Calculated properties

Q: What does HSE06 give for La₃SmN₄ (P2/c) (remark: 4f levels left out)?
A: The theoretical lowest direct bandgap is 0.86 eV.

Q: What does HSE06 give for CeScI₆ (P3̄1m)?
A: The theoretical lowest direct bandgap is 2.40 eV.

Task: estimate the HSE06 result for K₃HgF₇ (Cm).
Answer: theoretical lowest direct bandgap 1.47 eV and theoretical Eg (with SOC) 1.36 eV

Task: estimate the HSE06 result for TlC3H2S (P-1).
Answer: theoretical lowest direct bandgap 2.41 eV, theoretical Eg (with SOC) 2.11 eV and theoretical minimum direct band gap with spin-orbit coupling 2.13 eV

Q: What does r2SCAN+rVV10 give for C10H12AgF3N2O2 (P-1)?
A: The theoretical lowest direct bandgap is 2.59 eV.

Q: What does HSE06 give for CrGeON (Pmc2₁)?
A: The theoretical lowest direct bandgap is 1.73 eV.

Q: What does HSE06 give for Ag5Pd2F12 (P-1)?
A: The theoretical lowest direct bandgap is 1.82 eV.

Q: What does HSE06 give for BiTi₄S₈ (C2)?
A: The theoretical lowest direct bandgap is 1.02 eV.

Q: What does HSE06 give for MgRu₂O₆ (P321)?
A: The theoretical lowest direct bandgap is 1.16 eV.

Task: estimate the r²SCAN result for TlAg₂CuF₈ (I4̄).
Answer: theoretical lowest direct bandgap 0.30 eV and theoretical Eg (with SOC) 0.21 eV

Task: estimate the HSE06 result for InAl2P3 (Cc).
Answer: theoretical lowest direct bandgap 2.51 eV and theoretical Eg (with SOC) 2.30 eV

Q: What does HSE06 give for C16H12CoO6 (P21/c)?
A: The theoretical lowest direct bandgap is 3.26 eV.